compound & space group & case & method & lowest optical phonon frequency at Γ (imaginary shown as negative) [cm⁻¹] \\
\hline
wurtzite SiGe & - & uniaxial strain ε = +2.4% along [11$\bar{2}$0] & PET-OMAD-S (machine-learned potential) & 67.86 \\
GeSi$_{5}$ & Pmma, No. 51 & external pressure of 4.5 GPa & SevenNet-0 (machine-learned potential) & 76.13 \\